Formula  Case  Method  Remark  C_Q (e²qQ/h) of ¹⁷O [MHz]
amorphous InGaZnO4 (cooled at 270 K/ps)  O atom (bonded to 2 In, 1 Ga and 1 Zn; 2.44 Å from the defect) at interstitial H (charge -1; as H on metal; nearest metals Ga at 1.7 Å, Zn at 1.8 Å, Zn at 2.6 Å, In at 3.0 Å and Ga at 3.1 Å)  LAK on r2SCAN geometries  such values missed their lab check; a learned potential made the glass; usually not the lowest form at this charge  1.85